Calculations on a surface Hf atom (bonded to 6 O; 2.3 Å below the adsorbate-free surface's top heavy atom) beside intact adsorbed Hf(NMe2)4 on hydroxylated m-HfO2(-111) with 2.3 terminal OH, 2.3 bridging OH and 2.3 H2O per nm² (coverage 0.76 × 10¹⁴ cm⁻²) with PBEsol ΔSCF on r²SCAN+rVV10 geometries (remark: its lab check passed, but had no case like this; at best metastable, as a reacted form is lower; a bond of the surface opens; less sure for a transition metal in a compound) yield a binding energy offset of the hafnium 4f7/2 photoemission peak from the substrate's own peak of 0.05 eV.
Calculations on the band of the bend of OH bonded to Si (mixed with the Si-O stretch of OH bonded to Si; 2 modes per cell) at the reacting site after the step O-MoCl4* + H2O → O-MoCl3(OH)* + HCl (earlier: MoCl5 binds at O-H and loses Cl as HCl) on low-cristobalite SiO2(101) (single-silanol coverage: 4.9 nm⁻²) (slab model with a cell area of 1.6 nm²) with r²SCAN+rVV10 (remark: the product may have lower forms) yield a proportion of the band due to the named motion of 51 %.